First-principles data

| Formula | Case | Functional | Electron affinity [eV] |
|---|---|---|---|
| lead selenide PbSe | (110) slab, thickness ~13 Å, Sn replacing the outermost Pb atoms | HSE06@PBE | 4.0 |